Formula & Space group & Method & Average distance from O to its 2 nearest neighbors [Å] & Average distance from S to its 2 nearest neighbors [Å] \\
\hline
Ba2Ir2S3O & Pm, monoclinic & r2SCAN & 2.048 & 2.336 \\